DFT results

| Formula | System | Functional | Remark | Result |
|---|---|---|---|---|
| bare monoclinic HfO$_2$(001) substrate | ordered monolayer of the alcohol C12H26O (R-OH → RO* + H*, R = dodecyl, H* on a surface anion) | BEEF-vdW on rev-vdW-DF2 geometries | not checked against measurements; a small difference, which magnifies errors; at one density or more, includes a rearrangement of the surface | differential reaction energy per molecule from 2.53 to 3.79 molecules/nm² (negative = favorable) -1.8 eV |
| clean Mo(110) surface | inhibitor layer of C6H6 (bound by C6H6 → C6H5* + ½ H2), 1.54 nm² surface unit cell | RPBE//r2SCAN+rVV10 | r2SCAN+rVV10 missed its lab check on layers' densities and losses | ΔE$_{rxn}$ per added molecule, 0 → 0.7 nm⁻² -0.30 eV; ΔE$_{rxn}$ per added molecule, 0.7 → 1.3 nm⁻² -0.06 eV; ΔE$_{rxn}$ per added molecule, 1.3 → 2 nm⁻² 0.03 eV; ΔE$_{rxn}$ per added molecule, 2 → 2.6 nm⁻² 0.48 eV; ΔE$_{rxn}$ per added molecule, 2.6 → 3.3 nm⁻² 2.04 eV |
| bare Au(111) | ordered monolayer of the thiol C8H18S (R-SH → RS* + ½ H2, R = octyl) | r2SCAN+rVV10 on rev-vdW-DF2 geometries | not checked against measurements; without the metal adatoms that real thiolates bind; without the herringbone reconstruction; a small difference, which magnifies errors | differential reaction energy per molecule from 3.92 to 4.58 molecules/nm² (negative = favorable) -1.3 eV; differential reaction energy per molecule from 4.58 to 5.49 molecules/nm² (negative = favorable) -0.4 eV |
| pristine Cu$_2$O(111) | ordered monolayer of the thiol C12H23F3S (R-SH → RS* + H*, R = 12,12,12-trifluorododecyl, H* on a surface anion) | rev-vdW-DF2 | not checked against measurements; a non-stoichiometric surface may be more stable; a small difference, which magnifies errors; at one density or more, includes a rearrangement of the surface | differential reaction energy per molecule from 2.15 to 3.23 molecules/nm² (negative = favorable) -2.1 eV |
| amorphous Al$_2$O$_3$ with 7.2 OH/nm² | inhibitor layer of trimethoxy(phenyl)silane (bound by SiPh(OMe)3 + H* → SiC8H11O2* + CH4O), 1.11 nm² surface unit cell | ωB97M-V//r2SCAN+rVV10 | r2SCAN+rVV10 missed its lab check on layers' densities and losses; one patch of a glass that a learned potential made; sensitive to the site; the slab has a lower form | ΔE$_{rxn}$ per added molecule, 0 → 0.9 nm⁻² -1.25 eV; ΔE$_{rxn}$ per added molecule, 0.9 → 1.8 nm⁻² -1.10 eV |
| clean W(110) surface | inhibitor layer of isopropanol (bound by iPrOH → C3H7O* + ½ H2), 1.48 nm² surface unit cell | rev-vdW-DF2//r2SCAN+rVV10 | r2SCAN+rVV10 missed its lab check on layers' densities and losses | ΔE$_{rxn}$ per added molecule, 0 → 0.7 nm⁻² -1.75 eV; ΔE$_{rxn}$ per added molecule, 0.7 → 1.3 nm⁻² -1.78 eV; ΔE$_{rxn}$ per added molecule, 1.3 → 2 nm⁻² -1.76 eV; ΔE$_{rxn}$ per added molecule, 2 → 2.7 nm⁻² -1.67 eV; ΔE$_{rxn}$ per added molecule, 2.7 → 3.4 nm⁻² -1.40 eV; ΔE$_{rxn}$ per added molecule, 3.4 → 4 nm⁻² -0.97 eV |
| α-cristobalite SiO2(101) with 4.9 single silanols per nm² | ordered monolayer of the silanetriol C11H27NO3Si (O-H* + R-Si(OH)3 → O-Si(OH)2R* + H2O, R = 11-aminoundecyl) | optB88-vdW on rev-vdW-DF2 geometries | not checked against measurements; the silanes aren't cross-linked; a small difference, which magnifies errors | differential reaction energy per molecule from 2.45 to 4.90 molecules/nm² (negative = favorable) -2.0 eV |
| bare Ru(0001) surface | ordered monolayer of the sulfonic acid C4H10O3S (R-SO3H → RSO3* + ½ H2, R = butyl) | r2SCAN+rVV10 on rev-vdW-DF2 geometries | not checked against measurements; a small difference, which magnifies errors | differential reaction energy per molecule from 3.17 to 3.97 molecules/nm² (negative = favorable) -2.3 eV; differential reaction energy per molecule from 3.97 to 4.54 molecules/nm² (negative = favorable) -2.8 eV |
| clean Cu(111) surface | inhibitor layer of butyltrihydroxysilane (bound by Si(nBu)(OH)3 → SiC4H11O3* + ½ H2), 1.48 nm² surface unit cell | RPBE//r2SCAN+rVV10 | r2SCAN+rVV10 missed its lab check on layers' densities and losses | ΔE$_{rxn}$ per added molecule, 0 → 0.7 nm⁻² 0.80 eV; ΔE$_{rxn}$ per added molecule, 0.7 → 1.3 nm⁻² 0.61 eV; ΔE$_{rxn}$ per added molecule, 1.3 → 2 nm⁻² 0.84 eV; ΔE$_{rxn}$ per added molecule, 2 → 2.7 nm⁻² 1.20 eV; ΔE$_{rxn}$ per added molecule, 2.7 → 3.4 nm⁻² -0.17 eV; ΔE$_{rxn}$ per added molecule, 3.4 → 4 nm⁻² 1.32 eV |
| wurtzite CoO(0001) with 5.7 bridging OH per nm² (a model of cobalt's native oxide) | inhibitor layer of butylphosphonic acid (bound by BuPO3H2 → PC4H10O3* + H*), 1.40 nm² cell | optB88-vdW//r2SCAN+rVV10 | r2SCAN+rVV10 missed its lab check on layers' densities and losses; some protons have moved; this method nearly closes the oxide's gap | ΔE$_{rxn}$ per added molecule, 0 → 0.7 nm⁻² -3.01 eV; ΔE$_{rxn}$ per added molecule, 0.7 → 1.4 nm⁻² -3.69 eV; ΔE$_{rxn}$ per added molecule, 1.4 → 2.1 nm⁻² -3.34 eV; ΔE$_{rxn}$ per added molecule, 2.1 → 2.8 nm⁻² -2.13 eV; ΔE$_{rxn}$ per added molecule, 2.8 → 3.6 nm⁻² -1.46 eV |
| clean TiN(100) surface | inhibitor layer of 1-hexyne (bound by BuCCH → C6H9* + ½ H2), 1.78 nm² surface unit cell | optB88-vdW//r2SCAN+rVV10 | r2SCAN+rVV10 missed its lab check on layers' densities and losses; its electronic state is in doubt | ΔE$_{rxn}$ per added molecule, 3.9 → 4.5 nm⁻² -0.26 eV; ΔE$_{rxn}$ per added molecule, 4.5 → 5 nm⁻² -0.76 eV |
| bare Ag(111) surface | ordered monolayer of the thiol C11H24S (R-SH → RS* + ½ H2, R = undecyl) | r2SCAN+rVV10 on rev-vdW-DF2 geometries | not checked against measurements; without the metal adatoms that real thiolates bind; a small difference, which magnifies errors | differential reaction energy per molecule from 3.97 to 4.63 molecules/nm² (negative = favorable) -1.7 eV; differential reaction energy per molecule from 4.63 to 5.56 molecules/nm² (negative = favorable) -1.5 eV |
| amorphous Si$_3$N$_4$ with 4.3×10¹⁴ cm⁻² NH$_2$ and 4.3×10¹⁴ cm⁻² NH | inhibitor layer of acetylacetone (enol) (bound by Hacac + NH2* → C5H7O2* + NH3), 1.16 nm² surface unit cell | rev-vdW-DF2//r2SCAN+rVV10 | r2SCAN+rVV10 missed its lab check on layers' densities and losses; one patch of a glass that a learned potential made; the slab has a lower form; this layer may not form | ΔE$_{rxn}$ per added molecule, 0 → 0.9 nm⁻² -0.37 eV; ΔE$_{rxn}$ per added molecule, 0.9 → 1.7 nm⁻² -0.19 eV; ΔE$_{rxn}$ per added molecule, 1.7 → 2.6 nm⁻² -0.35 eV; ΔE$_{rxn}$ per added molecule, 2.6 → 3.4 nm⁻² 0.07 eV; ΔE$_{rxn}$ per added molecule, 3.4 → 4.3 nm⁻² 2.01 eV |
| H-terminated Si(111) (one H per surface Si atom) | ordered monolayer of the alkene C14H28 (Si-H* + R-CH=CH2 → Si-CH2CH2R*, R = dodecyl) | BEEF-vdW on rev-vdW-DF2 geometries | not checked against measurements; a small difference, which magnifies errors | differential reaction energy per molecule from 3.13 to 3.91 molecules/nm² (negative = favorable) -1.0 eV; differential reaction energy per molecule from 3.91 to 5.21 molecules/nm² (negative = favorable) 2.7 eV |
| bare WC(0001), ending in W | inhibitor layer of aniline (bound by aniline → C6H6N* + ½ H2), 0.88 nm² cell | r2SCAN+rVV10 | this method missed its lab check on layers' densities and losses; another form of the layer is likelier | ΔE$_{rxn}$ per added molecule, 0 → 1.1 nm⁻² -2.32 eV; ΔE$_{rxn}$ per added molecule, 1.1 → 2.3 nm⁻² -1.72 eV; ΔE$_{rxn}$ per added molecule, 2.3 → 3.4 nm⁻² -0.62 eV; ΔE$_{rxn}$ per added molecule, 3.4 → 4.6 nm⁻² 0.74 eV |
| 4H-SiC(0001), with one OH on each top Si atom | ordered monolayer of the aminosilane C22H49NSi (O-H* + R-SiMe2(NMe2) → O-SiMe2R* + HNMe2, R = octadecyl) | r2SCAN+rVV10 on rev-vdW-DF2 geometries | not checked against measurements; on the hexagonally stacked one of this polytype's two terraces; a small difference, which magnifies errors | differential reaction energy per molecule from 2.04 to 2.44 molecules/nm² (negative = favorable) -0.9 eV; differential reaction energy per molecule from 2.44 to 3.05 molecules/nm² (negative = favorable) -1.0 eV |
| bare monoclinic WO$_3$(001) substrate | ordered monolayer of the phosphonic acid C12H27O3P (R-PO(OH)2 → RPO3H* + H*, R = dodecyl, H* on a surface anion) | rev-vdW-DF2 | not checked against measurements; a small difference, which magnifies errors; at one density or more, protons moved, so the layer isn't quite the equation's product | differential reaction energy per molecule from 1.84 to 3.69 molecules/nm² (negative = favorable) -2.8 eV |
| disordered RuO$_2$ adlayer on Ru(0001) with surface OH coverage of 3.8 per nm² (model of native RuOx on Ru) | inhibitor layer of acetic acid (bound by AcOH + OH* → C2H3O2* + H2O), 1.57 nm² surface unit cell | rev-vdW-DF2//r2SCAN+rVV10 | r2SCAN+rVV10 missed its lab check on layers' densities and losses; its electronic state is in doubt; one patch of a glass that a learned potential made; sensitive to the site | ΔE$_{rxn}$ per added molecule, 0 → 0.6 nm⁻² -1.00 eV; ΔE$_{rxn}$ per added molecule, 0.6 → 1.3 nm⁻² -0.45 eV; ΔE$_{rxn}$ per added molecule, 1.3 → 1.9 nm⁻² -0.21 eV; ΔE$_{rxn}$ per added molecule, 1.9 → 2.5 nm⁻² -0.40 eV; ΔE$_{rxn}$ per added molecule, 2.5 → 3.2 nm⁻² -0.14 eV; ΔE$_{rxn}$ per added molecule, 3.2 → 3.8 nm⁻² -0.02 eV |